Simulation summary

Compound; Theory; Remark; Adatom adsorption energy at the lower step edge, referenced to the isolated atom (negative if bound) [eV]
isolated Al(ads) at step B (triangular microfacet) of Pd(111); RPBE; "the same calculation in r2SCAN+rVV10 missed its lab check on metal adatoms; the adatom is metastable, as it's lower once it enters or rearranges the surface; the slab's magnetism may be an artefact"; -5.025
single Al adatom at a B-type step on Al(111) with Co in every other edge site; r²SCAN+rVV10; "this method missed its lab check on metal adatoms; the adatom is metastable, as it's lower once it enters or rearranges the surface; the adatom is partly embedded, or the surface buckles under it; the slab's magnetism may be an artefact; the clean slab's structure differs between functionals; the added element's arrangement is assumed"; -3.890
a single Fe adatom at an A step (with a square microfacet) of Ag(111); PBEsol; the same calculation in r2SCAN+rVV10 missed its lab check on metal adatoms; -3.426